Calculated properties

r²SCAN+rVV10 run on amorphous HfO₂ with 6.7 OH/nm² after adsorption of 1.7 HF/nm², reaction HF(g) → HF(surface, split or whole), simulation cell with a 1.20 nm² cross-section parallel to the surface (remark: not checked against measurements; a rebuilt layer, which a real surface needn't reach; one patch of a glass that a learned potential made) finished: mean ΔE_rxn from zero up to this coverage = -1.68 eV, mean reaction energy between 0.8 nm⁻² and this coverage = -1.67 eV
r²SCAN+rVV10 run on initially bare Al(111), after adsorbing 29.0 O per nm², reaction O(g) → O(surface), 0.83 nm² cell (remark: this method missed its lab check; a rebuilt layer, which a real surface needn't reach) finished: mean ΔE_rxn from zero up to this coverage = -8.07 eV
r²SCAN+rVV10 run on F-covered Cu(110) at a coverage of 16.7 F atoms/nm², starting from the clean surface, reaction 1/2 F2(g) → F(surface), simulation cell with a 0.72 nm² cross-section parallel to the surface (remark: this method missed its lab check; a rebuilt layer, which a real surface needn't reach) finished: mean ΔE_rxn from zero up to this coverage = -3.03 eV, mean reaction energy between 11.2 nm⁻² and this coverage = -2.80 eV
RPBE//r²SCAN+rVV10 run on initially clean rutile TiO₂(110) with 7.8 O atoms per nm² each replaced by 2 F atoms, reaction O(surface) + 2 HF(g) → 2 F(surface) + H2O(g), simulation cell with a 1.15 nm² cross-section parallel to the surface (remark: not checked against measurements; a rebuilt layer, which a real surface needn't reach; sensitive to the slab's thickness) finished: mean ΔE_rxn from zero up to this coverage = -1.03 eV, mean reaction energy between 5.2 nm⁻² and this coverage = -1.04 eV